With PBE0-D3(BJ)/SMD//B3LYP-D4, we obtain for the splitting of the SiF$_{2}$-Si bond by H2O at a (100)-type edge atom of a water-solvated ten-atom silicon cage with dangling bonds saturated by hydrogen (3 further explicit waters, in pure water, associative path) (remark: this method missed its lab check; the change with temperature is unreliable) a log10 of the Eyring rate per bond in s⁻¹ (80 °C, in pure water) of 3.1 and a log10 of the Eyring rate per bond in s⁻¹ (160 °C, in pure water) of 3.4.

With r2SCAN-D4/SMD//B3LYP-D4, we obtain for water attack on GeH(SiH$_{3}$)(OH)–H (molecular model of SiGe) with Ge–H bond scission in the aqueous phase (3 further explicit waters, in pure water, direct path with no adduct) (remark: this method missed its lab check; the change with temperature is unreliable; ωB97M-V's barriers for Ge and SiGe are far above those from measured etch rates) a log10 of the Eyring rate per bond in s⁻¹ (80 °C, in pure water) of -8.4 and a log10 of the Eyring rate per bond in s⁻¹ (160 °C, in pure water) of -5.9.

With ωB97M-V/C-PCM//B3LYP-D4, we obtain for the acid hydrolysis of the Si-O bond in the silicon oxynitride cluster model Si(OSiH$_{3}$)$_{2}$(NH$_{2}$)-OSiH$_{3}$ by aqueous H$_{3}$O⁺ (3 further explicit waters, etchant at 1 mol/L, associative path) (remark: this method missed its lab check; the change with temperature is unreliable) a log10 of the Eyring rate per bond in s⁻¹ (80 °C, 1 mol/L of etchant) of 7.8 and a log10 of the Eyring rate per bond in s⁻¹ (160 °C, 1 mol/L of etchant) of 6.7.

With PBE0-D3(BJ)/SMD//B3LYP-D4, we obtain for the etch reaction in which H$_{3}$PO$_{4}$ in water breaks the Zn-O bond of Zn(OH)(H$_{2}$O)$_{2}$-OGa(OH)$_{2}$(H$_{2}$O) (a cluster mimicking IGZO, ITO or another oxide of In, Ga, Zn or Sn) (3 further explicit waters, etchant at 1 mol/L, a path on which the metal first binds the new group) (remark: this method missed its lab check; the change with temperature is unreliable; the metal has fewer neighbors than in many solids, so may react far more easily than its film; the metal may hold too few waters; ωB97M-V's barriers on metals are below measured ones; forms with a further bridge, which can be much lower, were left out) a log10 of the Eyring rate per bond in s⁻¹ (80 °C, 1 mol/L of etchant) of 11.2 and a log10 of the Eyring rate per bond in s⁻¹ (160 °C, 1 mol/L of etchant) of 11.6.